Calculated properties

DD-PBE0 run on Cl occupying the oxygen site in underdense a-InGaZnO4 (ρ = 5.53 g cm⁻³), at the oxygen site bound to gallium at 1.81 and 1.90 Å and to indium at 2.14 Å before defect formation (remark: a learned potential made the glass; not checked against measurements; one site in one model; the ion has left its site, so it's more like an interstitial near a neutral vacancy) finished: E_CBM - E(+1/−1) = 0.00 eV